Calculated properties

compound	space group	theory	remark	result
Fe$_{2}$MoRh	I4/mmm, tetragonal	PBEsol	-	softest optical mode frequency at q = 0 (negative if unstable) 140.9 cm-1
Pb$_{2}$Se$_{6}$Sn$_{3}$Zn	C2/m, monoclinic	MACE-MPA-0 (machine-learned potential)	-	VRH shear modulus G 14.53 GPa; modulus of elasticity (Hill average) 37.97 GPa; ν (Hill average) 0.306; longitudinal sound velocity v$_{l}$ (polycrystalline) 2.834 km/s; polycrystalline transverse sound velocity 1.497 km/s; θ$_{D}$ from the mean sound velocity 164.2 K
Cu$_{2}$NaPSe$_{4}$	I-42m, tetragonal	r²SCAN+D4+SOC	-	heat of formation -0.41 eV/atom
CuSe$_{2}$Y	Pnma, orthorhombic	PBEsol	doubtful	total (electronic + ionic) dielectric constant 17.0